Calculated properties

Task: estimate the r2SCAN ΔSCF on r2SCAN+rVV10 geometries result for a surface O atom (bonded to 2 Si; 1.4 Å below the surface's top heavy atom; one of 4 alike) of α-cristobalite SiO2(101) slab with a surface F density of 4.9 atoms/nm² (remark: its lab check passed, but had no case like this).
Answer: O 1s core ionization energy (vacuum-level reference, calibrated using one measured peak) 539.25 eV, O 1s core-level shift with respect to the substrate line 0.27 eV, O 1s XPS shift due to initial-state effects, measured from the substrate's own peak -0.08 eV and final-state contribution to the O 1s core-level shift relative to the substrate peak 0.35 eV